Crystal & Symmetry & System & Theory & Remark & Result \\
\hline
HF adsorbed on clean Si(100)-(2×2), primitive cell, buckled dimers & - & coverage 0.85 per nm², intact & r²SCAN+rVV10 & at best metastable, as a reacted form is lower in r2SCAN+rVV10 & distortion energy of the surface on adsorption 0.08 eV; E_def(adsorbate) 0.04 eV; interaction energy of the deformed adsorbate and surface -0.47 eV; non-local van der Waals contribution to the adsorption energy -0.07 eV; ΔZPE of adsorption 0.05 eV; highest-frequency harmonic mode of the adsorbate 3288 cm⁻¹ \\
gaseous Al(tBu)2 & - & name: bis(tert-butyl)aluminium & binary-encounter-Bethe (BEB) theory on Hartree-Fock orbitals with an ωB97M-V threshold & not checked against measurements & Maxwell-averaged electron ionisation rate coefficient ⟨σv⟩ at T_e = 2 eV 1.4e-15 m³/s; Maxwell-averaged electron ionisation rate coefficient ⟨σv⟩ at T_e = 3 eV 7.5e-15 m³/s; Maxwell-averaged electron ionisation rate coefficient ⟨σv⟩ at T_e = 5 eV 3.9e-14 m³/s; Maxwell-averaged electron ionisation rate coefficient ⟨σv⟩ at T_e = 10 eV 1.8e-13 m³/s \\
reaction Co(CO)2(g) + e⁻ → Co(CO)⁻(g) + CO⁺(g) + e⁻ & - & - & ωB97M-V//ωB97X-D3(BJ) & not checked against measurements; the double hybrid and the other functionals disagree; spin-contaminated & thermodynamic threshold (T = 0 K) 15.19 eV \\
CaRhSn2 & Cmcm & r2SCAN structure, axes a < c < b & HSE06 + Boltzmann transport with a constant mean free path & the same calculation in r2SCAN missed its lab check; a component's sign depends on the scattering that is assumed & ordinary low-field Hall coefficient R_H for B ∥ a at 295 K (negative for electrons) 0.324 ×10⁻¹⁰ m³/C; normal Hall coefficient at 295 K (low field along b, negative for n-type conduction) 6.07 ×10⁻¹⁰ m³/C; low-field ordinary Hall coefficient R_H at 295 K for B ∥ c 2.52 ×10⁻¹⁰ m³/C; ordinary R_H at 295 K (low-field limit, directional average, negative if electron-like) 2.97 ×10⁻¹⁰ m³/C \\
Mo(C6H6)2/a-SiO2 (2.1 OSiMe3 nm⁻², 2.1 OH nm⁻²) & - & coverage 0.69 per nm², intact & RPBE-D3//r²SCAN+rVV10 & not checked against measurements; one small patch, and a learned potential made the glass; the surface is metastable, as it has a lower form & electronic adsorption energy ΔE_ads, exothermic negative -0.76 eV \\
α-Al2O3 & R-3c & N on O's site, in its lowest form at each charge & HSE06 & the supercell may bias an open shell's anisotropy; not checked against measurements & formation energy change ΔE_form of the defect in charge state 0 for a -1.5% hydrostatic change in cell volume 57 meV; formation energy change ΔE_form of the defect in charge state 0 for a +1.5% hydrostatic change in cell volume -56 meV; strain-induced shift in formation energy under -2% in-plane biaxial strain on (001), charge state q = 0 116 meV; strain-induced shift in formation energy under +2% in-plane biaxial strain on (001), charge state q = 0 -127 meV; formation enthalpy change of the defect in charge state 0 with uniaxial loading along [100] to -1% strain, preferred orientation 10 meV; formation enthalpy change of the defect in charge state 0 with uniaxial loading along [100] to +1% strain, preferred orientation -43 meV \\
β-Si3N4 & - & P replacing Si neighboring C replacing Si, charge 0, spin 1/2, about C1 symmetry, nucleus: N with 1 C at 1.44 Å and 2 Si at 1.75 to 1.76 Å, 1.44 Å from the atom with the most spin & r²SCAN on HSE06 geometries & - & quadrupolar coupling constant C_Q for nitrogen-14 -3.43 MHz; spin-up minus spin-down electron count in the atom's Voronoi cell 0.054 electrons \\
wurtzite GaN alloyed with Li and Si at 4.17% and 8.33% of the cation sites, respectively & - & stress-free, one quasi-random Ga42Si4Li2N48 cell & r²SCAN+rVV10 & - & volumetric mass density 5.814 g/cm³; effective polar phonon frequency normal to the c axis 561 cm⁻¹; effective frequency of polar phonons polarized along c 538 cm⁻¹ \\
monoclinic HfO2 & - & Ca replacing Hf, net spin 1 μB at charge -1 and 0 μB at charge -2 & HISS & one charge is never the lowest (negative U); this method missed its lab check & (-/2-) defect level above the top of the valence band 1.48 eV; (-/2-) defect level below the bottom of the conduction band 5.10 eV \\
ThCr2Si2-type Co2ScSi2 & - & - & RPBE + Boltzmann transport & the same calculation in r2SCAN missed its lab check & electron-phonon resistivity at 295 K along [100] 24.1 micro-ohm cm; ρ_ph along the c axis at 295 K 11.3 micro-ohm cm; phonon-limited electrical resistivity at 295 K, averaged over directions 17.5 micro-ohm cm \\
H interstitial near the amorphous HfO2/amorphous InGaZnO4 interface & - & 1.0 Å into the amorphous InGaZnO4 from interface 2, bonded to 1 O at charge +1, bonded to 1 Hf + 1 In at charge -1, Fermi level at the VBM of amorphous InGaZnO4, against H2 molecules & HSE06 & one site in one model; includes a wider rearrangement of the stack; not checked against measurements & ΔH_f (q = -1) 4.25 eV \\
bare Mo(110) & - & reaction [C5H7O2]* + Mo(C6H6)2 → [C5H7O2]Mo(C6H6)* + C6H6 at a full inhibitor layer of acetylacetone (enol) (bound by Hacac → C5H7O2* + ½ H2; 3.3 per nm²), 1.54 nm² cell & optB88-vdW//r²SCAN+rVV10 & not checked against measurements; a structure isn't fully relaxed; from a constrained structure, not a true saddle; the true top may be higher & apparent barrier (transition state vs. separated reactants) 0.98 eV \\